Calculated properties

Crystal & Case & Method & Remark & Work function with the adsorbate [eV] \\
\hline
clean Ru(0001) surface & intact adsorbed BuSH, coverage 0.99 per nm² & r2SCAN on r2SCAN+rVV10 geometries & at best metastable, as a reacted form is lower & 3.94 \\